Formula; Symmetry; System; Method; Remark; Static dielectric constant
wurtzite MgSe; P6_3mc, no. 186; (11-20) in-plane biaxial strain of +1.5%; DFT (r2SCAN); -; 6.8
MgScGaO4; Imma, no. 74; -; DFT (PBEsol); -; 12.6
MgZnGeS4; I-4; -; DFT (PBEsol); -; 8.7
ordered Mg0.25Cd0.75Se0.5S0.5; Cmm2, no. 35; -; DFT (PBEsol); doubtful; 9.4
Rb2Li2ZnCdSe4; C222; -; r2SCAN+D3(BJ)-ATM; -; 9.4
Li2AcBSeS3; Cm, no. 8; -; DFT (r2SCAN); -; 11.2
K2CdThTe3S; Pm, no. 6; -; DFT (PBEsol); -; 11.9
Sc2In3AlN6; C2/m, no. 12; -; DFT (PBEsol); -; 42.9
MgGa2Se2Te2; C2, no. 5; (100) in-plane biaxial strain of -1%; DFT (r2SCAN); -; 9.6
BaSr3AsBiO; I4mm, no. 107; -; DFT (PBEsol); doubtful; 25.0
CsKLi2ZrTe4; P2, no. 3; lattice parameters set to CsKLi2ZrSe4 values; DFT (r2SCAN); -; 7.9
NaLi2N9; C2/m, no. 12; -; DFT (r2SCAN); -; 8.5